DFT results

W2VMo3Cr2 (I4mm) by DFT (r2SCAN) -> electronic density of states near the Fermi level (within about 0.4 eV) 0.526 states/eV per atom, highest phonon frequency at q = 0 for the cell used in the calculation 314.0 cm-1, mixing energy relative to WMo2Cr and WV2Cr in the P4mm structure -34.32 meV/atom
Zr4CuPdAs6 (I-42m) by r2SCAN+SOC -> electronic density of states near the Fermi level (within about 0.4 eV) 0.377 states/eV per atom
Ca2LaN2 (C2/m) by DFT (r2SCAN) -> electronic density of states near the Fermi level (within about 0.4 eV) 0.172 states/eV per atom
ordered V5In0.5Ga0.5 (C2/m) by hybrid DFT (HSE06) -> electronic density of states near the Fermi level (within about 0.4 eV) 0.547 states/eV per atom
Au3Ga (Pm-3m) by HSE03 -> electronic density of states near the Fermi level (within about 0.4 eV) 0.311 states/eV per atom
La2Ag3AuSi4 (C222) by DFT (r2SCAN) -> electronic density of states near the Fermi level (within about 0.4 eV) 0.244 states/eV per atom, highest phonon frequency at q = 0 for the cell used in the calculation 425.2 cm-1, mixing energy relative to LaAg2Si2 and LaAu2Si2 in the I4/mmm structure -6.379 meV/atom
Ag2P (Fm-3m) by DFT-PBEsol -> electronic density of states near the Fermi level (within about 0.4 eV) 0.416 states/eV per atom, highest phonon frequency at q = 0 for the cell used in the calculation 262.5 cm-1
NbTiAl10 (P312) by DFT (r2SCAN) -> electronic density of states near the Fermi level (within about 0.4 eV) 0.591 states/eV per atom